{"formula": "Ru(0001) (clean surface)", "case": "W atom (in Cl3W; bonded to 3 Cl, and to 4 Ru of the surface) of the adsorbed product of the step WCl4* → WCl3* + Cl* (earlier: WCl5 dissociates at its bond to Cl), adsorbed at an areal density of 0.99/nm²", "xc": "r2SCAN+rVV10", "remark": "the product may have lower forms", "shortest W–Cl bond length [Å]": 2.32, "longest W-Cl bond distance [Å]": 2.57, "minimum adsorbate–substrate bond length d(W–Ru) [Å]": 2.32, "maximum W–Ru bond distance to the substrate [Å]": 3.02, "vertical distance above the highest heavy atom of the adsorbate-free surface [Å]": 1.9}